HSE06 hybrid DFT gives a (010) slab of La<sub>2</sub>NiTiO<sub>6</sub> (P2<sub>1</sub>/c, No. 14) (11.1 Å slab) a surface formation energy of 1.13 J m-2.
DFT (PBEsol) gives a (10-11) slab of AlB<sub>2</sub> (P6/mmm, No. 191) (18.3 Å slab) a surface formation energy of 1.73 J m-2.